DFT results

HSE06-D3(BJ)//r2SCAN+rVV10 gives the reaction Cl* + H* → HCl(g) (recombinative desorption) at the two atoms of one dimer (Si-Cl and Si-H) on otherwise H-covered Si(001)-2×1, calculated in a cell of four dimers (lateral cell area of 1.18 nm²) (remark: not checked against measurements) a reaction energy to the separated products of 3.02 eV.